HSE06 hybrid DFT predicts that substitutional gold on the silicon site (Au$_\text{Si}$) in beta-Si$_{3}$N$_{4}$ (P6$_{3}$/m) (net spin 1 μB at charge -2 and 0 μB at charge -3) (remark: such energies were too low in their lab check) has an E$_{em}$^vert (e⁻ capture, initial q = -2) of 1.50 eV, an E$_{opt}$ (vertical), electron photoionization to the conduction band from charge -3 of 3.36 eV, a vertical emission energy for radiative hole capture at charge state -3 of 2.41 eV and a vertical valence-band-to-defect transition energy, initial charge -2 of 4.27 eV.
r2SCAN meta-GGA predicts that an interstitial carbon atom (C$_\text{i}$) in monoclinic HfO$_{2}$ (P2$_{1}$/c) (net spin 1 μB at charge +1 and 0 μB at charge 0) (remark: such energies were too low in their lab check) has an E$_{em}$^vert (e⁻ capture, initial q = +1) of 0.27 eV and an E$_{opt}$ (vertical), electron photoionization to the conduction band from charge 0 of 3.17 eV.
HISS predicts that substitutional phosphorus on the oxygen site (P$_\text{O}$) in bixbyite In$_{2}$O$_{3}$ (Ia$\bar{3}$) (net spin 1 μB at charge +4 and 0 μB at charge +3) (remark: it has rearranged away from the named sites; one charge is never the lowest (negative U); such values missed their lab check) has an E$_{em}$^vert (e⁻ capture, initial q = +4) of 0.62 eV and an E$_{opt}$ (vertical), electron photoionization to the conduction band from charge +3 of 2.90 eV.
DD-r2SCAN gives substitutional gallium on the silicon site paired with a vacant silicon site (Ga$_\text{Si}$–Va$_\text{Si}$) in zinc-blende Si$_{0.5}$Ge$_{0.5}$ (an ordered alloy, net spin 0 μB at charge +1 and 1 μB at charge 0) (remark: the same atoms are lower as another defect; such values missed their lab check) an E$_{em}$^vert (e⁻ capture, initial q = +1) of 0.91 eV and a vertical valence-band-to-defect transition energy, initial charge +1 of 0.19 eV.
DD-r2SCAN predicts that substitutional silicon on the zirconium site (Si$_\text{Zr}$) in monoclinic ZrO$_{2}$ (P2$_{1}$/c) (net spin 1 μB at charge +1 and 0 μB at charge 0, in a metastable form at charge +1) (remark: such values missed their lab check) has an E$_{em}$^vert (e⁻ capture, initial q = +1) of 3.37 eV.
HISS gives substitutional germanium on the nitrogen site (Ge$_\text{N}$) in GaN (net spin 0 μB at charge +5 and 1 μB at charge +4, in a metastable form at charge +4) (remark: it has rearranged away from the named sites; the same atoms are lower as another defect; one charge is never the lowest (negative U); an unsure charge correction; such values missed their lab check) an E$_{em}$^vert (e⁻ capture, initial q = +5) of 1.15 eV and a vertical valence-band-to-defect transition energy, initial charge +5 of 2.90 eV.
DD-r2SCAN gives Pd on Si's site in 4H-SiC (P63mc) (on the hexagonal site of Si, net spin 1 μB at charge +1 and 2 μB at charge 0) (remark: such values missed their lab check) an E$_{em}$^vert (e⁻ capture, initial q = +1) of 2.15 eV, an E$_{opt}$ (vertical), electron photoionization to the conduction band from charge 0 of 2.72 eV, a vertical emission energy for radiative hole capture at charge state 0 of 0.79 eV and a vertical valence-band-to-defect transition energy, initial charge +1 of 1.35 eV.
DD-r2SCAN gives substitutional nitrogen on the oxygen site (N$_\text{O}$) in beta-Ga$_{2}$O$_{3}$ (on the O site with 3 Ga neighbours at a mean 1.87 Å, net spin 1 μB at charge 0 and 0 μB at charge -1, in a metastable form at charge -1) (remark: such values missed their lab check) an E$_{em}$^vert (e⁻ capture, initial q = 0) of 0.53 eV and an E$_{opt}$ (vertical), electron photoionization to the conduction band from charge -1 of 2.84 eV.
HSE06 hybrid DFT predicts that an interstitial gold atom (Au$_\text{i}$) in alpha-Al$_{2}$O$_{3}$ (net spin 0 μB at charge +1 and 1 μB at charge 0, in a metastable form at charge +1) (remark: one charge is never the lowest (negative U); such energies were too low in their lab check) has an E$_{em}$^vert (e⁻ capture, initial q = +1) of 1.11 eV, an E$_{opt}$ (vertical), electron photoionization to the conduction band from charge 0 of 3.87 eV, a vertical emission energy for radiative hole capture at charge state 0 of 4.24 eV and a vertical valence-band-to-defect transition energy, initial charge +1 of 7.00 eV.
HSE06 hybrid DFT gives substitutional magnesium on the silicon site paired with an interstitial hydrogen atom (Mg$_\text{Si}$–H$_\text{i}$) in alpha-quartz SiO$_{2}$ (P3$_{2}$21) (net spin 0 μB at charge +1 and 1 μB at charge 0, in a metastable form at charge +1) (remark: it has rearranged away from the named sites; a lower electronic state was found; such energies were too low in their lab check) an E$_{em}$^vert (e⁻ capture, initial q = +1) of 1.32 eV and a vertical valence-band-to-defect transition energy, initial charge +1 of 6.50 eV.
HSE06 hybrid DFT gives tellurium on a lattice site (Te$_\text{Si}$) in Si (net spin 1 μB at charge +1 and 0 μB at charge 0) (remark: such energies were too low in their lab check) an E$_{em}$^vert (e⁻ capture, initial q = +1) of 0.12 eV, an E$_{opt}$ (vertical), electron photoionization to the conduction band from charge 0 of 0.15 eV, a vertical emission energy for radiative hole capture at charge state 0 of 0.99 eV and a vertical valence-band-to-defect transition energy, initial charge +1 of 1.02 eV.
DD-r2SCAN gives substitutional cobalt on the hafnium site (Co$_\text{Hf}$) in ordered Hf$_{0.5}$Zr$_{0.5}$O$_{2}$ (Pc) (net spin 2 μB at charge +1 and 3 μB at charge 0, in a metastable form at charge 0) (remark: the same atoms are lower as another defect; such values missed their lab check) an E$_{em}$^vert (e⁻ capture, initial q = +1) of 3.97 eV and an E$_{opt}$ (vertical), electron photoionization to the conduction band from charge 0 of 6.32 eV.